Relaxed structures from a DFT study of Hf at the coincidence interface of Rh(111) with Ti-terminated TiN(111)

They can include metastable forms and reference structures, such as a clean host or a free molecule. Learned potentials proposed many of the starting structures, and made any amorphous part.

A periodic cell (HfN39Rh95Ti52), relaxed in r2SCAN with the first 42 atoms held:
187
Lattice="10.7495 0 0 -5.3747 9.3093 0 5.3747 -3.1031 22.6404" pbc="T T T"
N -0.007 6.211 18.443
N 8.236 -2.382 18.465
N 11.131 -1.672 18.489
N 14.062 -0.972 18.465
N 6.213 -0.243 18.474
N 9.096 0.505 18.489
N 11.999 1.18 18.489
N 4.157 1.887 18.52
N 7.029 2.67 18.52
N 9.928 3.368 18.465
N 2.043 4.051 18.474
N 4.915 4.766 18.52
N 7.847 5.515 18.474
Ti 10.742 0.004 19.644
Ti 12.8 -2.107 19.669
Ti 4.987 -1.451 19.657
Ti 7.885 -0.723 19.669
Ti 2.906 0.68 19.663
Ti 5.868 1.402 19.665
Ti 8.7 2.19 19.663
Ti 11.541 2.843 19.669
Ti 3.639 3.527 19.665
Ti 6.594 4.395 19.665
Ti 9.505 5.058 19.657
Ti 1.61 5.716 19.657
Ti 4.495 6.453 19.663
Rh 3.951 -0.752 21.787
Rh 6.628 -0.761 21.791
Rh 9.431 -0.79 21.755
Rh 12.085 -0.733 21.755
Rh 8.003 1.464 21.804
Rh 10.709 1.537 21.755
Rh 2.626 1.647 21.804
Rh 9.418 3.81 21.787
Rh 1.387 3.95 21.791
Rh 8.087 6.134 21.791
Rh -0.007 6.211 21.763
Rh 5.473 6.212 21.804
Rh 2.733 6.264 21.787
Rh 5.28 1.582 21.918
Rh 6.732 3.795 21.918
Rh 4.089 3.946 21.918
Rh -0.02 1.544 1.415
Rh 8.07 1.533 1.399
Rh 2.672 1.563 1.403
Rh 5.394 1.557 1.399
Rh -1.382 3.879 1.439
Rh 1.308 3.862 1.437
Rh 4.023 3.868 1.404
Rh 6.709 3.901 1.403
Rh 2.715 6.177 1.444
Rh 5.389 6.225 1.408
Rh -2.687 6.256 1.431
Rh 1.387 8.512 1.433
Rh 4.056 8.52 1.42
Rh -4.026 8.563 1.415
Rh -1.325 8.577 1.444
Rh 0.004 6.211 1.476
Rh 1.333 0.797 3.579
Rh 4.044 0.793 3.607
Rh 6.744 0.788 3.575
Rh 9.409 0.772 3.61
Rh -0.01 3.101 3.615
Rh 2.694 3.103 3.611
Rh 5.382 3.105 3.605
Rh 8.055 3.102 3.61
Rh -1.35 5.419 3.593
Rh 1.353 5.426 3.625
Rh 4.05 5.425 3.613
Rh 6.725 5.439 3.61
Rh -2.676 7.78 3.609
Rh 0.016 7.772 3.62
Rh 2.708 7.753 3.619
Rh 5.393 7.763 3.612
Rh 2.696 0.006 5.788
Rh 5.401 0.01 5.795
Rh 8.084 0.013 5.795
Rh 10.764 0.008 5.8
Rh 1.349 2.314 5.793
Rh 4.044 2.316 5.808
Rh 6.734 2.334 5.795
Rh 9.414 2.333 5.806
Rh 2.695 4.639 5.8
Rh -0.002 4.654 5.782
Rh 5.381 4.657 5.805
Rh 8.064 4.668 5.788
Rh -1.333 6.99 5.776
Rh 1.363 6.988 5.793
Rh 4.046 6.987 5.807
Rh 6.726 6.998 5.804
Rh 0.043 6.192 7.936
Hf 4.081 -0.764 8.037
Rh 6.806 -0.765 7.969
Rh 9.434 -0.784 8.014
Rh 12.091 -0.761 8.004
Rh 2.711 1.567 8.004
Rh 5.424 1.59 7.991
Rh 8.071 1.575 8.005
Rh 10.75 1.555 8.009
Rh 1.342 3.844 7.969
Rh 4.045 3.853 7.995
Rh 6.716 3.897 7.999
Rh 9.385 3.909 7.973
Rh 2.711 6.169 7.976
Rh 5.382 6.196 8.01
Rh 8.04 6.216 7.966
Rh 1.331 5.369 10.136
Rh -1.321 5.538 10.134
Rh -0.072 3.114 10.243
Rh 0.173 7.722 10.221
Rh 9.436 0.746 10.297
Rh 1.354 0.794 10.299
Rh 4.14 0.801 10.327
Rh 6.812 0.775 10.267
Rh 2.66 3.063 10.271
Rh 5.402 3.114 10.304
Rh 8.059 3.196 10.26
Rh 4.025 5.375 10.255
Rh 6.737 5.514 10.284
Rh 2.791 7.671 10.254
Rh -2.608 7.847 10.305
Rh 5.441 7.78 10.316
Ti 4.84 -1.382 12.422
Ti 7.813 -0.674 12.396
Ti 10.729 0.001 12.416
Ti 2.836 0.726 12.419
Ti 5.752 1.459 12.418
Ti 8.675 2.113 12.384
Ti 0.859 2.863 12.396
Ti 3.748 3.606 12.403
Ti 6.599 4.262 12.407
Ti 9.495 4.927 12.39
Ti 1.702 5.792 12.399
Ti 4.554 6.474 12.397
Ti 7.389 7.13 12.419
N 0.431 4.552 13.535
N 1.191 7.431 13.546
N 9.474 -1.17 13.571
N 12.376 -0.493 13.582
N 4.514 0.259 13.603
N 7.416 0.979 13.598
N 10.345 1.682 13.569
N 2.494 2.396 13.598
N 5.361 3.107 13.622
N 8.254 3.8 13.587
N 3.305 5.27 13.583
N 6.173 5.951 13.601
N -1.685 6.644 13.551
Ti -0.019 6.209 14.748
Ti 11.135 -1.67 14.797
Ti 3.281 -0.961 14.788
Ti 6.181 -0.228 14.78
Ti 9.081 0.497 14.79
Ti 11.984 1.193 14.798
Ti 4.127 1.91 14.795
Ti 7.019 2.638 14.79
Ti 9.921 3.344 14.771
Ti 2.063 4.067 14.771
Ti 4.938 4.777 14.789
Ti 7.835 5.481 14.782
Ti 2.876 6.941 14.78
N 12.796 -2.154 16.03
N 4.947 -1.431 16.02
N 7.84 -0.701 16.027
N 10.736 0.006 16.032
N 2.886 0.712 16.04
N 5.78 1.44 16.049
N 8.678 2.162 16.035
N 11.575 2.87 16.026
N 3.709 3.584 16.048
N 6.599 4.3 16.049
N 9.5 5.015 16.016
N 1.64 5.737 16.015
N 4.523 6.45 16.037
Ti 6.599 -1.899 17.275
Ti 9.488 -1.181 17.268
Ti 12.393 -0.486 17.27
Ti 4.545 0.236 17.29
Ti 7.444 0.969 17.286
Ti 10.337 1.682 17.268
Ti 2.474 2.379 17.287
Ti 5.367 3.109 17.317
Ti 8.263 3.834 17.287
Ti 0.413 4.542 17.273
Ti 3.288 5.254 17.288
Ti 6.178 5.975 17.286
Ti 9.084 6.679 17.276

A periodic cell (HfN39Rh95Ti52), relaxed in r2SCAN with the first 42 atoms held:
187
Lattice="10.7495 0 0 -5.3747 9.3093 0 5.3747 -3.1031 22.6404" pbc="T T T"
N -0.007 6.211 18.443
N 8.236 -2.382 18.465
N 11.131 -1.672 18.489
N 14.062 -0.972 18.465
N 6.213 -0.243 18.474
N 9.096 0.505 18.489
N 11.999 1.18 18.489
N 4.157 1.887 18.52
N 7.029 2.67 18.52
N 9.928 3.368 18.465
N 2.043 4.051 18.474
N 4.915 4.766 18.52
N 7.847 5.515 18.474
Ti 10.742 0.004 19.644
Ti 12.8 -2.107 19.669
Ti 4.987 -1.451 19.657
Ti 7.885 -0.723 19.669
Ti 2.906 0.68 19.663
Ti 5.868 1.402 19.665
Ti 8.7 2.19 19.663
Ti 11.541 2.843 19.669
Ti 3.639 3.527 19.665
Ti 6.594 4.395 19.665
Ti 9.505 5.058 19.657
Ti 1.61 5.716 19.657
Ti 4.495 6.453 19.663
Rh 3.951 -0.752 21.787
Rh 6.628 -0.761 21.791
Rh 9.431 -0.79 21.755
Rh 12.085 -0.733 21.755
Rh 8.003 1.464 21.804
Rh 10.709 1.537 21.755
Rh 2.626 1.647 21.804
Rh 9.418 3.81 21.787
Rh 1.387 3.95 21.791
Rh 8.087 6.134 21.791
Rh -0.007 6.211 21.763
Rh 5.473 6.212 21.804
Rh 2.733 6.264 21.787
Rh 5.28 1.582 21.918
Rh 6.732 3.795 21.918
Rh 4.089 3.946 21.918
Rh -0.042 1.542 1.415
Rh 8.052 1.533 1.407
Rh 2.655 1.558 1.404
Rh 5.38 1.553 1.404
Rh -1.4 3.872 1.438
Rh 1.289 3.857 1.438
Rh 4.007 3.861 1.4
Rh 6.696 3.895 1.403
Rh 2.696 6.174 1.439
Rh 5.372 6.222 1.404
Rh -2.699 6.253 1.431
Rh 1.369 8.514 1.438
Rh 4.036 8.521 1.421
Rh -4.046 8.564 1.414
Rh -1.34 8.575 1.443
Rh -0.012 6.211 1.475
Rh 1.319 0.766 3.578
Rh 4.014 0.792 3.611
Rh 6.702 0.774 3.61
Rh 9.383 0.77 3.613
Rh -0.036 3.096 3.612
Rh 2.664 3.102 3.605
Rh 5.354 3.104 3.606
Rh 8.029 3.099 3.615
Rh -1.392 5.442 3.592
Rh 1.326 5.418 3.619
Rh 4.04 5.428 3.58
Rh 6.698 5.435 3.604
Rh 2.681 7.744 3.619
Rh -2.706 7.776 3.615
Rh -0.011 7.763 3.625
Rh 5.362 7.758 3.612
Rh 2.658 0.003 5.793
Rh 5.362 0.004 5.798
Rh 8.054 0.001 5.806
Rh 10.727 -0.001 5.804
Rh 1.315 2.312 5.793
Rh 4.003 2.324 5.805
Rh 6.697 2.335 5.807
Rh 9.382 2.329 5.81
Rh -0.037 4.648 5.779
Rh 2.665 4.641 5.784
Rh 5.34 4.657 5.793
Rh 8.024 4.667 5.789
Rh -1.376 6.985 5.781
Rh 1.325 6.97 5.793
Rh 4.007 6.972 5.799
Rh 6.68 6.991 5.803
Rh -0.052 6.224 7.931
Rh 4.039 -0.76 7.975
Rh 6.726 -0.779 7.971
Rh 9.382 -0.804 8.018
Rh 12.071 -0.761 8.008
Rh 2.7 1.515 7.996
Rh 10.684 1.527 8.01
Rh 5.366 1.561 7.996
Rh 8.024 1.564 8.009
Hf 1.299 3.835 8.034
Rh 4.023 3.847 7.993
Rh 6.663 3.893 7.999
Rh 9.308 3.895 7.981
Rh 2.658 6.181 7.974
Rh 5.324 6.185 8.003
Rh 8.005 6.235 7.967
Rh -1.412 5.497 10.138
Rh 0.039 7.73 10.133
Rh 1.209 5.36 10.224
Rh -2.673 7.844 10.243
Rh 6.748 0.739 10.261
Rh 9.358 0.721 10.309
Rh 1.274 0.799 10.298
Rh 4.082 0.755 10.267
Rh 2.626 3.026 10.318
Rh 5.336 3.1 10.31
Rh 10.557 3.066 10.307
Rh 7.976 3.161 10.276
Rh 3.924 5.354 10.264
Rh 6.652 5.495 10.265
Rh 2.694 7.659 10.264
Rh 5.365 7.774 10.297
Ti 4.883 -1.389 12.395
Ti 7.84 -0.667 12.401
Ti 10.747 0.009 12.414
Ti 2.856 0.731 12.395
Ti 5.755 1.465 12.404
Ti 8.69 2.122 12.399
Ti 0.88 2.881 12.412
Ti 3.761 3.612 12.426
Ti 6.612 4.263 12.408
Ti 9.534 4.934 12.403
Ti 1.74 5.793 12.427
Ti 4.58 6.475 12.386
Ti 7.417 7.126 12.393
N -1.66 6.655 13.539
N 1.213 7.437 13.547
N 9.494 -1.17 13.57
N 12.394 -0.496 13.567
N 4.529 0.256 13.585
N 7.429 0.985 13.595
N 10.36 1.685 13.572
N 2.508 2.392 13.601
N 5.376 3.11 13.624
N 8.273 3.809 13.587
N 0.453 4.557 13.562
N 3.327 5.271 13.6
N 6.19 5.953 13.596
Ti 11.151 -1.671 14.789
Ti 3.295 -0.959 14.773
Ti 6.193 -0.222 14.775
Ti 9.096 0.498 14.796
Ti 11.998 1.191 14.795
Ti 4.138 1.909 14.791
Ti 7.03 2.642 14.79
Ti 9.935 3.345 14.782
Ti 2.077 4.064 14.786
Ti 4.954 4.78 14.793
Ti 7.852 5.487 14.773
Ti -0.002 6.216 14.753
Ti 2.894 6.945 14.783
N 12.806 -2.151 16.025
N 4.955 -1.427 16.016
N 7.847 -0.699 16.027
N 10.746 0.005 16.031
N 2.895 0.71 16.036
N 5.788 1.441 16.048
N 8.686 2.163 16.036
N 11.585 2.868 16.03
N 6.61 4.304 16.048
N 9.509 5.019 16.017
N 1.65 5.74 16.02
N 4.535 6.453 16.038
N 3.721 3.582 16.051
Ti 6.604 -1.897 17.275
Ti 9.494 -1.18 17.267
Ti 12.397 -0.486 17.268
Ti 4.549 0.235 17.287
Ti 7.447 0.971 17.286
Ti 10.343 1.683 17.27
Ti 2.479 2.378 17.288
Ti 5.37 3.108 17.318
Ti 8.266 3.835 17.288
Ti 0.416 4.544 17.276
Ti 3.292 5.254 17.29
Ti 6.183 5.977 17.285
Ti 9.087 6.68 17.274

A periodic cell (HfN39Rh95Ti52), relaxed in r2SCAN with the first 42 atoms held:
187
Lattice="10.7495 0 0 -5.3747 9.3093 0 5.3747 -3.1031 22.6404" pbc="T T T"
N -0.007 6.211 18.443
N 8.236 -2.382 18.465
N 11.131 -1.672 18.489
N 14.062 -0.972 18.465
N 6.213 -0.243 18.474
N 9.096 0.505 18.489
N 11.999 1.18 18.489
N 4.157 1.887 18.52
N 7.029 2.67 18.52
N 9.928 3.368 18.465
N 2.043 4.051 18.474
N 4.915 4.766 18.52
N 7.847 5.515 18.474
Ti 10.742 0.004 19.644
Ti 12.8 -2.107 19.669
Ti 4.987 -1.451 19.657
Ti 7.885 -0.723 19.669
Ti 2.906 0.68 19.663
Ti 5.868 1.402 19.665
Ti 8.7 2.19 19.663
Ti 11.541 2.843 19.669
Ti 3.639 3.527 19.665
Ti 6.594 4.395 19.665
Ti 9.505 5.058 19.657
Ti 1.61 5.716 19.657
Ti 4.495 6.453 19.663
Rh 3.951 -0.752 21.787
Rh 6.628 -0.761 21.791
Rh 9.431 -0.79 21.755
Rh 12.085 -0.733 21.755
Rh 8.003 1.464 21.804
Rh 10.709 1.537 21.755
Rh 2.626 1.647 21.804
Rh 9.418 3.81 21.787
Rh 1.387 3.95 21.791
Rh 8.087 6.134 21.791
Rh -0.007 6.211 21.763
Rh 5.473 6.212 21.804
Rh 2.733 6.264 21.787
Rh 5.28 1.582 21.918
Rh 6.732 3.795 21.918
Rh 4.089 3.946 21.918
Rh -0.03 1.547 1.414
Rh 8.06 1.538 1.407
Rh 2.664 1.564 1.408
Rh 5.388 1.559 1.404
Rh -1.396 3.88 1.438
Rh 1.299 3.862 1.432
Rh 4.016 3.867 1.405
Rh 6.702 3.9 1.404
Rh 2.708 6.175 1.44
Rh 5.383 6.224 1.408
Rh -2.694 6.256 1.431
Rh 1.377 8.517 1.431
Rh 4.047 8.522 1.415
Rh -4.034 8.566 1.415
Rh -1.331 8.581 1.438
Rh -0.006 6.212 1.478
Rh 1.333 0.791 3.611
Rh 4.029 0.794 3.613
Rh 6.715 0.778 3.61
Rh 9.395 0.774 3.611
Rh -0.026 3.083 3.583
Rh 2.677 3.109 3.611
Rh 5.368 3.109 3.605
Rh 8.043 3.106 3.614
Rh -1.36 5.44 3.615
Rh 1.34 5.426 3.616
Rh 4.034 5.428 3.614
Rh 6.714 5.442 3.61
Rh -2.707 7.794 3.583
Rh 0.003 7.771 3.615
Rh 2.714 7.761 3.584
Rh 5.378 7.765 3.611
Rh 2.681 0.004 5.798
Rh 5.384 0.008 5.798
Rh 8.072 0.007 5.794
Rh 10.743 0.007 5.814
Rh 1.328 2.32 5.795
Rh 4.025 2.324 5.805
Rh 6.719 2.34 5.804
Rh 9.402 2.337 5.798
Rh -0.013 4.649 5.776
Rh 2.673 4.647 5.798
Rh 5.359 4.664 5.804
Rh 8.046 4.675 5.798
Rh -1.359 7.001 5.775
Rh 1.351 6.99 5.776
Rh 4.022 6.989 5.799
Rh 6.703 7.003 5.794
Rh 9.406 -0.787 8.011
Rh 12.099 -0.753 8.011
Rh 4.053 -0.723 7.975
Rh 6.765 -0.734 7.964
Rh 2.701 1.551 8.01
Rh 5.395 1.57 7.992
Rh 8.053 1.58 8.01
Rh 10.723 1.562 8.011
Rh 1.34 3.824 7.966
Rh 4.021 3.858 7.992
Rh 6.69 3.904 7.992
Rh 9.346 3.888 7.976
Hf -0.006 6.214 7.978
Rh 2.707 6.165 7.976
Rh 5.353 6.199 8.009
Rh 8.003 6.242 7.965
Rh -0.107 3.123 10.248
Rh 1.292 5.363 10.2
Rh -1.39 5.521 10.203
Rh 2.725 7.672 10.247
Rh -2.633 7.85 10.25
Rh 0.087 7.765 10.201
Rh 9.4 0.749 10.3
Rh 1.309 0.804 10.299
Rh 4.105 0.781 10.268
Rh 6.787 0.774 10.271
Rh 2.637 3.053 10.271
Rh 5.37 3.11 10.288
Rh 8.02 3.183 10.267
Rh 3.987 5.372 10.266
Rh 6.686 5.507 10.271
Rh 5.401 7.783 10.3
Ti 4.863 -1.406 12.426
Ti 7.826 -0.67 12.397
Ti 10.74 0.002 12.412
Ti 2.851 0.73 12.391
Ti 5.747 1.459 12.404
Ti 8.682 2.116 12.391
Ti 0.865 2.864 12.397
Ti 3.75 3.603 12.403
Ti 6.607 4.261 12.404
Ti 9.525 4.926 12.425
Ti 1.711 5.799 12.427
Ti 4.566 6.473 12.394
Ti 7.408 7.126 12.398
N 9.484 -1.171 13.569
N 12.388 -0.497 13.569
N 4.521 0.252 13.59
N 7.421 0.98 13.595
N 10.353 1.68 13.569
N 2.499 2.391 13.594
N 5.367 3.107 13.617
N 8.262 3.801 13.592
N 0.445 4.547 13.556
N 3.317 5.267 13.591
N 6.181 5.949 13.595
N -1.675 6.649 13.557
N 1.206 7.434 13.556
Ti 11.143 -1.673 14.791
Ti 3.285 -0.96 14.783
Ti 6.188 -0.226 14.778
Ti 9.089 0.495 14.791
Ti 11.992 1.189 14.791
Ti 4.132 1.908 14.787
Ti 7.022 2.638 14.788
Ti 9.928 3.338 14.783
Ti 2.07 4.063 14.777
Ti 4.946 4.775 14.787
Ti 7.842 5.483 14.778
Ti -0.01 6.21 14.76
Ti 2.886 6.943 14.783
N 12.8 -2.153 16.028
N 4.95 -1.43 16.02
N 7.844 -0.7 16.028
N 10.742 0.004 16.03
N 2.89 0.711 16.037
N 5.782 1.44 16.048
N 8.681 2.16 16.037
N 11.581 2.866 16.028
N 3.716 3.581 16.048
N 6.603 4.3 16.048
N 9.504 5.015 16.02
N 1.647 5.736 16.02
N 4.53 6.45 16.037
Ti 6.602 -1.899 17.277
Ti 9.492 -1.181 17.268
Ti 12.394 -0.486 17.269
Ti 4.547 0.236 17.288
Ti 7.445 0.97 17.285
Ti 10.34 1.681 17.269
Ti 2.477 2.377 17.285
Ti 5.368 3.108 17.317
Ti 8.264 3.834 17.288
Ti 0.415 4.542 17.277
Ti 3.291 5.253 17.289
Ti 6.18 5.975 17.285
Ti 9.086 6.679 17.277

A periodic cell (HfN39Rh95Ti52), relaxed in r2SCAN with the first 42 atoms held:
187
Lattice="10.7495 0 0 -5.3747 9.3093 0 5.3747 -3.1031 22.6404" pbc="T T T"
N -0.007 6.211 18.443
N 8.236 -2.382 18.465
N 11.131 -1.672 18.489
N 14.062 -0.972 18.465
N 6.213 -0.243 18.474
N 9.096 0.505 18.489
N 11.999 1.18 18.489
N 4.157 1.887 18.52
N 7.029 2.67 18.52
N 9.928 3.368 18.465
N 2.043 4.051 18.474
N 4.915 4.766 18.52
N 7.847 5.515 18.474
Ti 10.742 0.004 19.644
Ti 12.8 -2.107 19.669
Ti 4.987 -1.451 19.657
Ti 7.885 -0.723 19.669
Ti 2.906 0.68 19.663
Ti 5.868 1.402 19.665
Ti 8.7 2.19 19.663
Ti 11.541 2.843 19.669
Ti 3.639 3.527 19.665
Ti 6.594 4.395 19.665
Ti 9.505 5.058 19.657
Ti 1.61 5.716 19.657
Ti 4.495 6.453 19.663
Rh 3.951 -0.752 21.787
Rh 6.628 -0.761 21.791
Rh 9.431 -0.79 21.755
Rh 12.085 -0.733 21.755
Rh 8.003 1.464 21.804
Rh 10.709 1.537 21.755
Rh 2.626 1.647 21.804
Rh 9.418 3.81 21.787
Rh 1.387 3.95 21.791
Rh 8.087 6.134 21.791
Rh -0.007 6.211 21.763
Rh 5.473 6.212 21.804
Rh 2.733 6.264 21.787
Rh 5.28 1.582 21.918
Rh 6.732 3.795 21.918
Rh 4.089 3.946 21.918
Rh 8.065 1.545 1.4
Rh -0.03 1.552 1.413
Rh 2.663 1.57 1.402
Rh 5.39 1.564 1.4
Rh -1.39 3.885 1.441
Rh 1.298 3.871 1.43
Rh 4.017 3.877 1.4
Rh 6.704 3.91 1.397
Rh 2.708 6.187 1.441
Rh 5.384 6.235 1.405
Rh -2.693 6.264 1.43
Rh 1.381 8.523 1.432
Rh 4.049 8.532 1.417
Rh -4.035 8.574 1.415
Rh -1.332 8.585 1.436
Rh -0.003 6.22 1.473
Rh 1.335 0.8 3.597
Rh 4.031 0.809 3.601
Rh 6.719 0.791 3.597
Rh 9.399 0.785 3.604
Rh -0.024 3.116 3.601
Rh 2.682 3.123 3.597
Rh 5.369 3.124 3.592
Rh 8.045 3.12 3.593
Rh 1.346 5.441 3.616
Rh 4.039 5.441 3.608
Rh -1.361 5.452 3.608
Rh 6.71 5.456 3.604
Rh -2.693 7.796 3.603
Rh 0.007 7.784 3.61
Rh 2.7 7.765 3.614
Rh 5.379 7.777 3.608
Rh -1.352 6.991 5.744
Rh 2.684 0.027 5.785
Rh 5.389 0.03 5.774
Rh 8.074 0.03 5.796
Rh 10.748 0.025 5.806
Rh 4.029 2.345 5.782
Rh 1.313 2.353 5.753
Rh 6.738 2.368 5.757
Rh 9.398 2.355 5.794
Rh -0.016 4.671 5.774
Rh 2.682 4.659 5.791
Rh 5.364 4.675 5.799
Rh 8.046 4.685 5.782
Rh 1.351 7.005 5.783
Rh 4.031 7.002 5.801
Rh 6.706 7.017 5.801
Rh 4.065 -0.77 7.925
Rh 5.421 1.599 7.949
Rh -0.007 6.231 7.92
Rh 9.413 -0.762 8.011
Rh 6.756 -0.738 7.966
Rh 12.101 -0.735 8.013
Rh 2.656 1.591 7.959
Rh 8.059 1.603 7.998
Rh 10.727 1.579 8.005
Rh 1.317 3.877 7.954
Rh 4.026 3.88 7.988
Rh 6.704 3.923 7.979
Rh 9.364 3.931 7.977
Rh 2.684 6.191 7.972
Rh 5.362 6.216 8.01
Rh 8.036 6.262 7.964
Hf 4.109 0.85 10.013
Rh 1.279 5.411 10.123
Rh -1.358 5.571 10.146
Rh 0.107 7.76 10.135
Rh -0.097 3.139 10.248
Rh 2.744 7.705 10.246
Rh 1.291 0.838 10.322
Rh 6.806 0.788 10.297
Rh 9.417 0.773 10.302
Rh 2.607 3.109 10.278
Rh 5.394 3.164 10.288
Rh 8.033 3.221 10.264
Rh 3.982 5.404 10.254
Rh 6.704 5.54 10.288
Rh 5.413 7.812 10.305
Rh -2.638 7.894 10.261
Ti 4.862 -1.409 12.397
Ti 7.827 -0.682 12.405
Ti 10.726 -0.009 12.424
Ti 8.687 2.114 12.388
Ti 0.854 2.851 12.405
Ti 3.759 3.577 12.397
Ti 6.611 4.26 12.414
Ti 9.509 4.914 12.388
Ti 1.724 5.775 12.391
Ti 4.567 6.464 12.391
Ti 7.403 7.12 12.417
Ti 2.808 0.712 12.496
Ti 5.775 1.458 12.461
N 0.443 4.545 13.537
N -1.673 6.638 13.548
N 1.205 7.416 13.541
N 9.48 -1.181 13.577
N 12.376 -0.508 13.594
N 4.522 0.243 13.597
N 7.426 0.974 13.613
N 10.347 1.673 13.578
N 2.495 2.394 13.612
N 5.37 3.104 13.633
N 8.263 3.798 13.592
N 3.317 5.256 13.586
N 6.179 5.946 13.603
Ti -0.009 6.199 14.745
Ti 11.142 -1.673 14.799
Ti 3.297 -0.967 14.789
Ti 6.175 -0.237 14.773
Ti 9.086 0.492 14.799
Ti 11.983 1.185 14.809
Ti 4.134 1.902 14.807
Ti 7.03 2.639 14.801
Ti 9.924 3.341 14.778
Ti 2.069 4.055 14.774
Ti 4.945 4.771 14.788
Ti 7.845 5.478 14.782
Ti 2.885 6.934 14.781
N 12.801 -2.157 16.031
N 4.952 -1.437 16.019
N 7.841 -0.706 16.026
N 10.737 -0.001 16.04
N 2.889 0.706 16.046
N 8.684 2.159 16.041
N 11.579 2.868 16.031
N 9.505 5.013 16.017
N 1.644 5.733 16.015
N 4.526 6.445 16.038
N 5.784 1.435 16.054
N 3.714 3.58 16.051
N 6.604 4.3 16.051
Ti 6.602 -1.901 17.275
Ti 9.49 -1.184 17.273
Ti 12.395 -0.489 17.274
Ti 4.548 0.234 17.294
Ti 7.444 0.967 17.287
Ti 10.339 1.681 17.27
Ti 2.477 2.377 17.289
Ti 5.368 3.108 17.319
Ti 8.266 3.833 17.289
Ti 0.414 4.541 17.274
Ti 3.289 5.251 17.288
Ti 6.179 5.973 17.288
Ti 9.087 6.676 17.276
